DFT results

CdAl4As4Se (Imm2), temperature: 300 by Boltzmann equation in r²SCAN → mean lattice thermal conductivity in r2SCAN at 300 K 12.8 W/(m K), lattice thermal conductivity in its worst direction at 300 K by the Boltzmann equation in r2SCAN 8.23 W/(m K), ratio of the best direction's lattice thermal conductivity to the worst's at 300 K by the Boltzmann equation in r2SCAN 2.11, mean width of the phonons, as a share of their frequency, at 300 K by the Boltzmann equation in r2SCAN 0.59 %, share of the lattice thermal conductivity that is tunnelling between modes at 300 K by the Boltzmann equation in r2SCAN 0.86 %
Ca3Ga2Ge4O14 (P321), temperature: 300 by Boltzmann equation in r²SCAN → mean lattice thermal conductivity in r2SCAN at 300 K 1.23 W/(m K), lattice thermal conductivity in its worst direction at 300 K by the Boltzmann equation in r2SCAN 1.10 W/(m K), ratio of the best direction's lattice thermal conductivity to the worst's at 300 K by the Boltzmann equation in r2SCAN 1.36, mean width of the phonons, as a share of their frequency, at 300 K by the Boltzmann equation in r2SCAN 6.81 %, share of the lattice thermal conductivity that is tunnelling between modes at 300 K by the Boltzmann equation in r2SCAN 57.15 %